{"compound": "wurtzite AlN with La on 33.3% of the cation sites", "system": "(0001) film at +2% biaxial strain, one quasi-random Al32La16N48 cell", "method": "DFT (LDA)", "remark": "not checked against measurements", "ε11^S (static, ⊥ c)": 16.86, "static dielectric tensor component ε33 at fixed strain": 19.03}
{"compound": "w-Zn0.67Mg0.33O with 2.08% Sn and 2.08% compensating vacancies on the cation sublattice", "system": "stress-free, one quasi-random Zn30Mg16SnO48 cell", "method": "DFT (LDA)", "remark": "not checked against measurements", "ε11^S (static, ⊥ c)": 7.75, "static dielectric tensor component ε33 at fixed strain": 11.18}
{"compound": "Cr-doped wurtzite AlN with Cr on 4.17% of cation sites", "system": "stress-free, one quasi-random Al46Cr2N48 cell", "method": "hybrid DFT (HSE06)", "ε11^S (static, ⊥ c)": 8.02, "static dielectric tensor component ε33 at fixed strain": 9.49}
{"compound": "Yb-doped wurtzite GaN with Yb on 33.3% of cation sites", "system": "stress-free, one quasi-random Ga32Yb16N48 cell", "method": "hybrid DFT (HSE06)", "remark": "not checked against measurements", "ε11^S (static, ⊥ c)": 10.30, "static dielectric tensor component ε33 at fixed strain": 13.11}
{"compound": "Y-doped wurtzite Al0.67Sc0.33N with Y on 16.7% of cation sites", "system": "stress-free, one quasi-random Al24Sc16Y8N48 cell", "method": "DFT (LDA)", "ε11^S (static, ⊥ c)": 11.05, "static dielectric tensor component ε33 at fixed strain": 17.14}
{"compound": "Sc-doped wurtzite AlN with Sc on 25% of cation sites", "system": "(0001) film at +1% biaxial strain, one quasi-random Al36Sc12N48 cell", "method": "DFT-PBEsol", "remark": "not checked against measurements", "ε11^S (static, ⊥ c)": 9.72, "static dielectric tensor component ε33 at fixed strain": 13.58}
{"compound": "wurtzite AlN with Er on 50% of the cation sites", "system": "stress-free, one quasi-random Al24Er24N48 cell", "method": "DFT (r2SCAN)", "ε11^S (static, ⊥ c)": 10.67, "static dielectric tensor component ε33 at fixed strain": 14.82}
{"compound": "w-Al0.75Sc0.25N with 6.25% Hf and 2.08% compensating vacancies on the cation sublattice", "system": "stress-free, one quasi-random Al32Sc12Hf3N48 cell", "method": "DFT-PBEsol", "ε11^S (static, ⊥ c)": 10.02, "static dielectric tensor component ε33 at fixed strain": 16.12}
{"compound": "w-Al0.75Sc0.25N with 18.8% Zr and 6.25% compensating vacancies on the cation sublattice", "system": "stress-free, one quasi-random Al24Sc12Zr9N48 cell", "method": "r²SCAN+rVV10", "ε11^S (static, ⊥ c)": 10.96, "static dielectric tensor component ε33 at fixed strain": 26.96}
{"compound": "Gd-doped wurtzite AlN with Gd on 8.33% of cation sites", "system": "(0001) film at +1% biaxial strain, one quasi-random Al44Gd4N48 cell", "method": "DFT-PBEsol", "remark": "not checked against measurements", "ε11^S (static, ⊥ c)": 9.26, "static dielectric tensor component ε33 at fixed strain": 11.30}
{"compound": "wurtzite Al0.67Sc0.33N alloyed with Ca at 2.08% of the metal sites and O at 2.08% of the non-metal sites", "system": "stress-free, one quasi-random Al31Sc16CaN47O cell", "method": "DFT (LDA)", "ε11^S (static, ⊥ c)": 9.86, "static dielectric tensor component ε33 at fixed strain": 14.27}
{"compound": "ZnO (wurtzite), Na content 25% and Ga content 25% of cation sites", "system": "stress-free, one quasi-random Zn24Na12Ga12O48 cell", "method": "DFT (r2SCAN)", "remark": "not checked against measurements; the gap is narrow, which makes responses unsure", "ε11^S (static, ⊥ c)": 9.09, "static dielectric tensor component ε33 at fixed strain": 9.29}
{"compound": "Mg-doped wurtzite ZnS with Mg on 8.33% of cation sites", "system": "stress-free, one quasi-random Zn44Mg4S48 cell", "method": "r²SCAN+rVV10", "remark": "not checked against measurements", "ε11^S (static, ⊥ c)": 8.00, "static dielectric tensor component ε33 at fixed strain": 8.48, "high-frequency relative permittivity ε∞ perpendicular to c": 5.24, "optical dielectric constant along the c-axis": 5.35}
{"compound": "wurtzite AlN with In on 16.7% of the cation sites and Gd on 16.7% of the cation sites", "system": "stress-free, one quasi-random Al32In8Gd8N48 cell", "method": "DFT (LDA)", "ε11^S (static, ⊥ c)": 10.32, "static dielectric tensor component ε33 at fixed strain": 12.21}
{"compound": "wurtzite Al0.75Sc0.25N with Hf on 2.08% of the cation sites and C on 2.08% of the anion sites", "system": "stress-free, one quasi-random Al35Sc12HfCN47 cell", "method": "hybrid DFT (HSE06)", "ε11^S (static, ⊥ c)": 9.03, "static dielectric tensor component ε33 at fixed strain": 12.70}
{"compound": "Sc-doped wurtzite AlN with Sc on 16.7% of cation sites", "system": "(0001) film at -1% biaxial strain, one quasi-random Al40Sc8N48 cell", "method": "DFT-PBEsol", "remark": "not checked against measurements", "ε11^S (static, ⊥ c)": 9.02, "static dielectric tensor component ε33 at fixed strain": 11.20}
{"compound": "w-Zn0.67Mg0.33O with 2.08% Ge and 2.08% compensating vacancies on the cation sublattice", "system": "stress-free, one quasi-random Zn30Mg16GeO48 cell", "method": "DFT-PBEsol", "remark": "not checked against measurements", "ε11^S (static, ⊥ c)": 8.19, "static dielectric tensor component ε33 at fixed strain": 9.31}
{"compound": "w-AlN with 6.25% Zr and 2.08% compensating vacancies on the cation sublattice", "system": "(0001) film at -1% biaxial strain, one quasi-random Al44Zr3N48 cell", "method": "DFT (r2SCAN)", "remark": "not checked against measurements", "ε11^S (static, ⊥ c)": 8.23, "static dielectric tensor component ε33 at fixed strain": 11.65}
{"compound": "wurtzite GaN with Ca on 33.3% of the cation sites and Ta on 16.7% of the cation sites", "system": "stress-free, one quasi-random Ga24Ca16Ta8N48 cell", "method": "DFT (LDA)", "remark": "not checked against measurements", "ε11^S (static, ⊥ c)": 13.53, "static dielectric tensor component ε33 at fixed strain": 15.06}
{"compound": "wurtzite AlN with Sc on 33.3% of the cation sites", "system": "(0001) film at +3% biaxial strain, one quasi-random Al32Sc16N48 cell", "method": "DFT (r2SCAN)", "remark": "not checked against measurements", "ε11^S (static, ⊥ c)": 9.96, "static dielectric tensor component ε33 at fixed strain": 16.09}
{"compound": "wurtzite Al0.67Sc0.33N alloyed with Hf at 4.17% of the metal sites and C at 4.17% of the non-metal sites", "system": "stress-free, one quasi-random Al30Sc16Hf2C2N46 cell", "method": "DFT-PBEsol", "ε11^S (static, ⊥ c)": 10.46, "static dielectric tensor component ε33 at fixed strain": 16.29}
{"compound": "B-doped wurtzite Ga0.75Sc0.25N with B on 16.7% of cation sites", "system": "stress-free, one quasi-random Ga28Sc12B8N48 cell", "method": "DFT-PBEsol", "remark": "not checked against measurements", "ε11^S (static, ⊥ c)": 12.07, "static dielectric tensor component ε33 at fixed strain": 15.38}
{"compound": "AlN (wurtzite), Mg content 16.7% and Si content 16.7% of cation sites", "system": "(0001) film at -1% biaxial strain, one quasi-random Al32Mg8Si8N48 cell", "method": "DFT-PBEsol", "remark": "not checked against measurements", "ε11^S (static, ⊥ c)": 8.45, "static dielectric tensor component ε33 at fixed strain": 9.87}
{"compound": "La-doped wurtzite Al0.67Sc0.33N with La on 12.5% of cation sites", "system": "stress-free, one quasi-random Al26Sc16La6N48 cell", "method": "DFT-PBEsol", "ε11^S (static, ⊥ c)": 12.72, "static dielectric tensor component ε33 at fixed strain": 16.94}
{"compound": "w-GaN with 12.5% Ti and 4.17% compensating vacancies on the cation sublattice", "system": "stress-free, one quasi-random Ga40Ti6N48 cell", "method": "r²SCAN+rVV10", "remark": "not checked against measurements", "ε11^S (static, ⊥ c)": 10.31, "static dielectric tensor component ε33 at fixed strain": 11.49}
{"compound": "w-GaN with 6.25% Zr and 2.08% compensating vacancies on the cation sublattice", "system": "stress-free, one quasi-random Ga44Zr3N48 cell", "method": "hybrid DFT (HSE06)", "remark": "not checked against measurements", "ε11^S (static, ⊥ c)": 9.86, "static dielectric tensor component ε33 at fixed strain": 11.24}
{"compound": "Be-doped wurtzite ZnO with Be on 41.7% of cation sites", "system": "stress-free, one quasi-random Zn28Be20O48 cell", "method": "hybrid DFT (HSE06)", "remark": "not checked against measurements", "ε11^S (static, ⊥ c)": 9.43, "static dielectric tensor component ε33 at fixed strain": 9.56}
{"compound": "wurtzite GaN with Gd on 33.3% of the cation sites", "system": "(0001) film at +2% biaxial strain, one quasi-random Ga32Gd16N48 cell", "method": "DFT (LDA)", "remark": "not checked against measurements", "ε11^S (static, ⊥ c)": 12.73, "static dielectric tensor component ε33 at fixed strain": 16.77}
{"compound": "wurtzite Al0.75Sc0.25N with Ca on 4.17% of the cation sites and O on 4.17% of the anion sites", "system": "stress-free, one quasi-random Al34Sc12Ca2N46O2 cell", "method": "DFT-PBEsol", "ε11^S (static, ⊥ c)": 9.70, "static dielectric tensor component ε33 at fixed strain": 13.35}
{"compound": "wz-Al0.67Sc0.33N alloyed with P at an anion fraction of 8.33%", "system": "stress-free, one quasi-random Al32Sc16P4N44 cell", "method": "hybrid DFT (HSE06)", "ε11^S (static, ⊥ c)": 10.20, "static dielectric tensor component ε33 at fixed strain": 13.64}
{"compound": "wurtzite Al0.67Sc0.33N with Mg on 6.25% of the cation sites and compensating vacancies on 2.08% of the N sites", "system": "stress-free, one quasi-random Al29Sc16Mg3N47 cell", "method": "DFT (LDA)", "ε11^S (static, ⊥ c)": 10.02, "static dielectric tensor component ε33 at fixed strain": 14.45}
{"compound": "ZnO (wurtzite), Li content 4.17% and Al content 4.17% of cation sites", "system": "stress-free, one quasi-random Zn44Li2Al2O48 cell", "method": "DFT (LDA)", "remark": "not checked against measurements", "ε11^S (static, ⊥ c)": 9.03, "static dielectric tensor component ε33 at fixed strain": 9.80}